Simulation summary

| crystal | symmetry | case | method | remark | specific surface energy [J/m²] |
|---|---|---|---|---|---|
| AgHg2BSe4 | I-4 | (211) surface | r2SCAN | - | 0.25 |
| lanthanum copper silicide (LaCuSi) | P6<sub>3</sub>/mmc | (10-13) surface plane | r2SCAN | - | 1.22 |
| zinc indium tin nitride (ZnIn<sub>2</sub>SnN<sub>4</sub>) | I-42m | (110) surface plane | r2SCAN | - | 1.60 |
| zinc pyroarsenate | C2/m | (001) surface plane | r2SCAN | - | 0.61 |
| lead lanthanum telluride (PbLa<sub>2</sub>Te<sub>4</sub>) | I-42d | (100) surface plane | r2SCAN+rVV10 | may be polar | 0.63 |
| rubidium gold sulfide (RbAuS<sub>3</sub>) | C2/c | (130) surface plane | r2SCAN | - | 0.16 |
| Hf2Ni | I4/mcm | (100) surface, no spin | r2SCAN | - | 2.14 |
| cubic antiperovskite Ca<sub>3</sub>PN | - | (110) surface plane | r2SCAN+rVV10 | may be polar | 1.89 |
| lithium samarium gallium oxide (LiSm<sub>2</sub>GaO) | P4/mmm | (101) surface plane | r2SCAN+rVV10 | - | 1.43 |
| ordered BeGe<sub>0.5</sub>Si<sub>0.5</sub>P<sub>2</sub> | I-4 | (121) surface plane | r2SCAN+rVV10 | - | 1.39 |
| scandium niobium oxide (Sc<sub>3</sub>NbO) | Pm-3m | (310) surface plane | r2SCAN | - | 1.52 |
| Ag2Ga2Te3Se | C2 | (11-1) surface | r2SCAN+rVV10 | - | 0.41 |